Relaxed structures from a DFT study of Ga on Al's site near the interface of amorphous Al2O3 on amorphous InGa3Zn2O8

They can include metastable forms and reference structures, such as a clean host or a free molecule. Learned potentials proposed many of the starting structures, and made any amorphous part.

A periodic cell (Al51Ga31In10O158Zn20, charge +2), relaxed in HSE06:
270
Lattice="11 0 0 0 11 0 0 0 25.3497" pbc="T T T"
Ga 8.396 3.953 0.223
O 7.883 9.358 0.231
O 0.267 9.904 0.323
In 2.509 3.911 0.493
Zn 3.563 0.676 0.727
O 5.611 7.135 0.703
Zn 7.591 0.325 0.792
Ga 5.529 5.207 0.986
Ga 3.421 7.326 1.034
Ga 9.582 9.08 0.968
O 8.981 5.497 1.128
O 5.744 3.177 1.213
O 3.674 5.464 1.185
O 1.511 7.729 1.218
In 0 6.185 1.264
O 8.976 2.854 1.578
O 2.945 2.286 1.7
Zn 10.919 2.856 1.724
O 3.284 10.074 1.734
O 0.333 0.974 1.793
Zn 1.43 9.738 1.948
O 6.26 0.339 2.204
O 8.972 10.545 2.158
O 0.796 4.458 2.321
O 9.876 7.788 2.338
Ga 6.016 2.083 2.629
O 6.005 5.497 2.805
Zn 8.309 6.409 2.769
O 3.951 7.809 2.775
O 7.242 8.007 3.054
Ga 10.263 0.368 3.203
Zn 8.671 3.654 3.281
Ga 5.628 7.271 3.347
Ga 2.818 2.007 3.488
Ga 3.859 9.847 3.453
In 7.274 10.002 3.499
O 0.36 9.832 3.624
O 7.277 2.432 3.919
O 4.641 2.53 3.873
Zn 4.78 4.566 3.925
O 0.951 6.712 3.856
Ga 10.717 8.063 3.973
O 2.863 0.327 4.112
Ga 1.274 4.809 4.081
O 9.991 1.876 4.276
O 8.698 5.234 4.288
Zn 2.801 7.122 4.312
O 5.42 9.744 4.401
O 1.751 2.95 4.591
O 3.106 5.205 4.669
O 8.664 10.689 4.921
O 2.963 8.898 5.019
Zn 1.62 10.323 5.133
Ga 8.295 1.529 5.211
O 5.163 7.206 5.161
Ga 5.465 2.439 5.579
O 5.91 4.238 5.623
O 10.034 8.016 5.637
O 0.526 4.71 5.817
Zn 10.684 2.932 5.879
Ga 4.617 8.836 5.972
O 6.638 1.135 6.097
In 7.809 4.989 6.194
Zn 4.817 5.84 6.414
O 8.734 2.868 6.491
In 2.43 3.868 6.534
Zn 10.758 6.342 6.606
O 4.027 2.43 6.74
In 9.119 9.575 6.689
O 0.615 10.307 6.716
O 4.532 10.434 6.987
O 7.101 9.171 7.213
O 0.948 2.489 7.447
Ga 6.303 10.807 7.378
O 9.188 5.728 7.458
O 1.337 7.073 7.49
O 6.328 5.992 7.643
O 3.634 5.081 7.731
Zn 1.518 0.636 7.753
O 4.239 8.04 7.766
Ga 0.879 8.768 7.796
O 8.861 0.269 8.059
Ga 4.439 1.915 8.447
O 10.121 8.861 8.444
In 8.031 2.221 8.462
O 6.123 1.165 8.683
Zn 2.912 6.711 8.665
Ga 3.87 9.775 8.664
In 6.191 7.811 8.758
O 3.144 0.731 8.887
Ga 5.472 4.823 8.946
O 2.062 9.484 8.96
O 7.137 3.985 9.101
Ga 0.373 2.75 9.222
Zn 8.791 5.132 9.225
O 9.645 3.215 9.502
O 4.507 3.292 9.649
O 5.494 9.692 9.614
O 0.261 0.884 9.705
O 1.638 3.959 9.807
Ga 9.598 10.954 9.755
O 4.892 6.299 9.938
O 7.798 7.276 9.948
Ga 9.506 7.896 9.864
O 10.133 6.251 10.304
Zn 1.925 0.053 10.359
Zn 6.292 0.241 10.551
O 8.217 1.007 10.551
O 2.246 6.92 10.663
Ga 3.099 3.354 10.813
O 9.782 9.473 10.929
In 0.802 5.438 11.113
O 2.999 9.848 11.367
O 2.455 1.784 11.546
In 9.123 2.617 11.612
Zn 7.77 6.315 11.718
Ga 4.362 6.407 11.708
O 10.982 3.558 11.92
Ga 2.221 8.329 11.902
O 5.327 1.043 12.05
O 3.542 4.686 12.022
O 8.214 4.476 12.145
O 6.019 6.936 12.387
Zn 3.669 0.212 12.544
Ga 9.835 9.076 12.743
O 10.297 1.179 12.82
Ga 1.083 1.599 12.814
O 8.47 7.844 12.938
O 3.473 7.483 13.01
O 0.629 8.331 12.952
O 0.667 5.636 13.23
Ga 6.193 1.883 13.385
O 1.941 0.109 13.529
Ga 6.708 8.264 13.494
O 8.031 2.145 13.615
Al 0.039 4.068 13.615
O 5.994 3.687 13.696
Zn 4.134 4.205 13.747
Al 7.828 4.099 13.823
O 6.565 10.05 13.78
O 1.27 2.904 14.081
Al 0.749 7.043 14.205
O 9.704 10.067 14.286
Ga 9.444 1 14.537
O 9.571 4.066 14.587
O 7.518 5.613 14.793
Al 3.738 7.513 14.831
O 4.23 5.736 15.041
O 5.546 1.379 15.094
O 5.825 7.642 15.094
O 3.339 9.319 15.089
Al 1.977 10.492 15.148
O 10.347 7.293 15.207
O 2.089 6.781 15.272
Al 6.505 10.869 15.303
O 3.316 3.454 15.485
Al 5.908 5.831 15.62
Al 8.81 6.505 15.684
Al 9.957 9.011 15.685
Al 1.471 2.524 15.836
O 8.111 0.386 15.896
O 10.559 1.921 15.889
Al 2.585 5.132 15.888
O 2.31 0.964 16.039
Al 4.85 2.742 16.105
O 8.355 8.247 16.094
O 0.602 9.703 16.065
O 0.888 4.297 16.201
Al 9.907 3.603 16.373
O 5.875 4.167 16.474
O 5.78 9.838 16.525
Al 6.66 8.25 16.719
Al 4.1 9.405 16.696
O 9.088 5.23 16.914
O 8.193 2.905 16.968
O 4.126 7.687 16.955
O 6.79 6.417 17.176
Al 7.407 4.465 17.322
Al 8.104 1.229 17.462
O 4.431 1.959 17.585
O 2.71 5.33 17.643
O 2.93 10.192 17.645
O 1.64 2.511 17.798
Al 1.147 9.626 17.795
Al 2.794 1.038 17.886
Al 2.979 7.021 18.084
O 1.477 7.918 18.138
O 10.428 3.453 18.208
Al 1.264 4.31 18.209
O 6.672 0.656 18.351
O 10.375 9.088 18.401
O 9.467 0.799 18.52
Al 0.038 1.786 18.543
O 6.988 8.569 18.456
O 0.995 0.207 18.643
O 0.274 5.69 18.888
Al 7.376 6.865 18.944
Al 10.899 7.421 18.956
Al 5.259 1.628 19.131
O 7.545 4.808 19.069
Ga 9.514 4.958 19.063
O 9.14 6.875 19.282
Al 6.503 10.088 19.351
Al 9.556 10.262 19.452
O 3.553 1.043 19.607
O 3.605 6.855 19.707
O 4.859 9.393 19.71
O 2.04 4.124 19.988
O 6.021 2.953 20.144
O 6.071 6.479 20.098
O 0.534 1.921 20.282
O 8.032 10.085 20.299
Al 1.065 0.217 20.517
Al 6.178 4.742 20.519
Al 3.02 5.465 20.538
O 5.768 0.502 20.619
O 0.931 7.549 20.716
Al 4.997 7.847 20.656
O 2.337 9.969 20.65
Al 4.027 10.674 20.662
O 9.732 4.362 20.847
O 10.585 10.287 20.857
Al 1.52 2.971 21.222
O 1.445 6.32 21.296
O 4.363 4.665 21.363
Al 6.529 1.839 21.502
Al 10.941 5.393 21.622
O 6.29 8.53 21.711
Al 2.007 8.63 21.711
Al 7.649 9.52 21.943
O 8.223 2.167 22.027
O 7.186 4.821 22.05
O 3.641 8.046 21.958
Al 8.685 3.893 22.186
O 1.084 0.489 22.321
O 2.857 2.412 22.25
O 0.741 4.015 22.44
O 4.013 10.9 22.52
Al 4.199 3.482 22.703
O 9.942 6.242 22.662
O 9.181 9.097 22.745
Al 10.688 10.256 22.674
O 5.675 2.523 22.872
O 7.104 10.988 22.93
Al 2.59 0.83 23.093
O 0.955 8.964 23.112
Al 8.399 1.168 23.521
Al 6.663 5.754 23.489
O 5.061 6.282 23.45
Al 9.331 7.525 23.578
Al 4.322 7.815 23.561
Al 5.416 10.731 23.623
O 9.98 0.459 23.915
O 9.341 3.836 23.873
O 7.662 7.109 24.048
Al 0.112 3.924 24.091
O 5.426 9.081 24.228
O 4.07 3.519 24.456
O 2.937 7.949 24.642
O 2.137 0.541 24.728
Al 5.726 2.587 24.798
O 5.109 0.873 24.91
O 7.548 1.875 24.883
O 6.725 4.56 24.852
Al 1.129 8.414 24.855
O 0.966 5.138 25.007
O 10.367 7.721 24.998
O 0.514 2.563 25.094
Al 6.675 8.173 25.124
Al 0.438 0.745 25.29

A periodic cell (Al51Ga31In10O158Zn20, charge -1, net moment 1 μB), relaxed in HSE06:
270
Lattice="11 0 0 0 11 0 0 0 25.3497" pbc="T T T"
Ga 8.37 3.952 0.219
O 7.865 9.366 0.207
O 0.281 9.904 0.264
In 2.52 3.899 0.407
Zn 7.549 0.314 0.71
Zn 3.583 0.684 0.674
O 5.598 7.183 0.673
Ga 5.534 5.237 0.946
Ga 9.58 9.088 0.922
Ga 3.437 7.336 0.979
O 3.679 5.467 1.111
O 8.945 5.508 1.124
O 5.774 3.189 1.185
O 1.511 7.722 1.172
In 10.98 6.196 1.253
O 8.979 2.867 1.581
O 0.333 0.986 1.733
O 2.963 2.304 1.667
Zn 10.927 2.873 1.662
O 3.278 10.115 1.73
Zn 1.429 9.706 1.888
O 8.976 10.55 2.12
O 6.272 0.359 2.182
O 0.744 4.477 2.332
O 9.868 7.808 2.323
Ga 6.039 2.105 2.608
O 3.933 7.818 2.742
O 5.983 5.522 2.773
Zn 8.295 6.417 2.758
Ga 10.273 0.387 3.142
O 7.236 8.014 3.057
Zn 8.71 3.659 3.287
Ga 5.612 7.296 3.324
Ga 3.846 9.88 3.444
Ga 2.822 2.027 3.455
In 7.281 10.017 3.468
O 0.369 9.846 3.589
O 4.647 2.548 3.849
O 7.281 2.455 3.918
Zn 4.772 4.586 3.907
O 0.94 6.736 3.856
Ga 10.703 8.086 3.961
O 2.863 0.359 4.12
Ga 1.258 4.824 4.071
O 9.993 1.871 4.256
O 8.692 5.25 4.286
Zn 2.791 7.142 4.279
O 5.415 9.748 4.374
O 1.756 2.966 4.569
O 3.095 5.226 4.65
O 8.646 10.687 4.917
O 2.956 8.918 5.002
O 5.148 7.216 5.143
Zn 1.601 10.341 5.117
Ga 8.295 1.527 5.199
Ga 5.461 2.458 5.564
O 5.894 4.262 5.61
O 10.03 8.026 5.636
O 0.514 4.715 5.808
Zn 10.686 2.925 5.87
Ga 4.611 8.845 5.957
O 6.628 1.145 6.08
In 7.808 4.988 6.191
Zn 4.809 5.86 6.416
O 8.733 2.87 6.483
In 2.427 3.877 6.524
Zn 10.745 6.345 6.597
O 4.027 2.441 6.734
In 9.115 9.587 6.697
O 0.602 10.3 6.713
O 4.535 10.438 6.978
O 7.091 9.175 7.214
O 0.943 2.494 7.445
Ga 6.308 10.821 7.364
O 9.181 5.729 7.468
O 1.312 7.072 7.507
O 3.627 5.095 7.736
O 6.318 6.004 7.651
Zn 1.503 0.635 7.753
O 4.228 8.041 7.757
Ga 0.858 8.77 7.811
O 8.851 0.272 8.069
Ga 4.432 1.92 8.445
In 8.034 2.228 8.475
O 10.11 8.891 8.501
O 6.117 1.165 8.684
Zn 2.887 6.713 8.692
Ga 3.867 9.776 8.652
In 6.187 7.823 8.765
O 3.142 0.727 8.883
Ga 5.452 4.832 8.948
O 2.06 9.483 8.955
O 7.122 3.995 9.109
Ga 0.365 2.747 9.223
Zn 8.78 5.135 9.236
O 9.642 3.222 9.529
O 5.474 9.689 9.627
O 0.258 0.877 9.704
O 4.488 3.295 9.653
O 1.616 3.96 9.839
Ga 9.598 10.928 9.77
Ga 9.5 7.919 9.935
O 4.864 6.305 9.956
O 7.784 7.31 9.978
Zn 1.921 0.038 10.36
O 10.082 6.247 10.362
Zn 6.298 0.235 10.554
O 8.216 0.994 10.565
O 2.164 6.917 10.668
Ga 3.085 3.352 10.829
O 9.794 9.477 11.013
In 0.757 5.423 11.16
O 2.976 9.822 11.378
O 2.453 1.766 11.548
In 9.132 2.584 11.65
Zn 7.822 6.307 11.741
Ga 4.41 6.383 11.747
Ga 2.206 8.299 11.925
O 10.98 3.534 11.981
O 3.558 4.673 12.046
O 5.335 1.022 12.068
O 8.223 4.456 12.16
O 6.06 6.915 12.408
Zn 3.679 0.185 12.538
O 10.305 1.108 12.85
Ga 1.087 1.565 12.828
Ga 9.854 9.09 12.855
O 3.499 7.472 13.004
O 8.498 7.832 12.985
O 0.637 8.322 13.015
O 0.627 5.639 13.286
Ga 6.201 1.856 13.411
O 1.978 0.094 13.545
Ga 6.736 8.24 13.536
O 8.04 2.111 13.633
O 6.007 3.664 13.685
Al 0.062 4.048 13.686
Zn 4.139 4.15 13.769
Al 7.834 4.081 13.836
O 6.582 10.033 13.793
O 1.302 2.867 14.083
Al 0.722 7.045 14.28
O 9.729 10.024 14.439
Ga 9.462 0.947 14.586
O 9.561 4.024 14.602
O 7.512 5.609 14.782
Al 3.757 7.499 14.834
O 4.231 5.709 15.032
O 5.54 1.358 15.123
O 5.793 7.617 15.1
O 3.392 9.301 15.102
Al 2.037 10.482 15.165
O 2.11 6.78 15.275
O 10.354 7.284 15.329
Al 6.504 10.843 15.322
O 3.334 3.43 15.504
Al 5.904 5.796 15.625
Al 8.789 6.5 15.717
O 8.095 0.375 15.919
O 10.572 1.904 15.896
Al 1.489 2.518 15.85
Al 2.595 5.125 15.891
Al 9.987 8.996 15.935
O 2.334 0.968 16.053
O 0.908 4.281 16.136
O 8.307 8.221 16.1
O 0.709 9.662 16.052
Al 4.836 2.698 16.165
Al 9.88 3.567 16.392
O 5.872 4.126 16.471
O 5.778 9.807 16.521
Al 6.632 8.218 16.738
Al 4.113 9.364 16.737
O 9.033 5.177 16.892
O 8.172 2.87 16.977
O 4.108 7.655 17.012
O 6.745 6.381 17.173
Al 7.387 4.422 17.353
Al 8.065 1.207 17.486
O 2.735 5.314 17.632
O 2.956 10.205 17.637
O 4.414 1.947 17.664
O 1.655 2.527 17.815
Al 1.207 9.624 17.782
Al 2.787 1.03 17.92
O 10.286 9.113 18.122
O 10.429 3.443 18.195
Al 1.271 4.348 18.214
Al 2.957 6.987 18.161
O 1.499 7.968 18.249
O 6.638 0.612 18.34
O 9.467 0.815 18.489
O 6.921 8.538 18.467
O 0.985 0.198 18.608
Al 0.04 1.794 18.554
O 0.236 5.76 18.55
Al 7.321 6.838 18.936
Ga 9.549 5.033 19.005
Al 10.846 7.442 18.968
O 7.532 4.789 19.081
O 9.065 6.909 19.122
Al 5.239 1.547 19.213
Al 9.563 10.249 19.348
Al 6.472 10.057 19.401
O 4.809 9.359 19.642
O 3.509 0.926 19.663
O 3.551 6.821 19.793
O 1.946 4.272 20.035
O 6.051 2.904 20.141
O 6.04 6.449 20.105
O 8.066 10.081 20.221
O 0.565 1.892 20.273
Al 1.074 0.147 20.492
Al 6.203 4.701 20.527
O 5.818 0.457 20.627
Al 4.993 7.843 20.64
O 2.19 9.742 20.594
O 0.289 7.47 20.687
Al 3.867 10.462 20.677
O 9.905 4.652 20.766
Al 3.017 5.493 20.796
O 10.531 10.318 20.785
Al 1.407 3.058 21.22
O 4.441 4.589 21.368
Al 6.654 1.812 21.486
Al 1.825 8.148 21.535
Al 0.167 5.813 21.59
O 6.344 8.612 21.585
O 1.923 6.264 21.94
O 3.686 8.238 21.885
Al 7.706 9.578 21.884
O 8.326 2.343 21.984
O 7.258 4.88 22.03
O 2.779 2.436 22.222
Al 8.917 4.186 22.174
O 1.098 0.386 22.285
O 0.589 4.014 22.422
O 4.004 10.939 22.476
Al 4.21 3.384 22.648
Al 10.716 10.172 22.6
O 9.185 9.059 22.719
O 7.193 0.101 22.844
O 5.703 2.455 22.841
O 9.893 6.042 22.803
Al 2.569 0.827 23.036
O 0.9 8.819 23.036
Al 6.643 5.78 23.438
O 5.076 6.402 23.382
Al 8.517 1.35 23.468
Al 4.29 7.92 23.48
Al 5.461 10.812 23.515
Al 9.33 7.482 23.556
O 10.023 0.477 23.868
O 9.329 3.766 23.935
O 7.652 7.121 24.019
Al 0.095 3.982 24.07
O 5.463 9.151 24.13
O 4.097 3.485 24.404
O 2.962 8.029 24.63
O 2.153 0.57 24.689
Al 5.756 2.59 24.762
O 6.696 4.595 24.819
Al 1.127 8.395 24.781
O 5.16 0.865 24.891
O 7.572 1.905 24.86
O 0.966 5.163 25.022
O 10.339 7.719 24.994
O 0.557 2.6 25.065
Al 6.653 8.2 25.052
Al 0.442 0.759 25.219
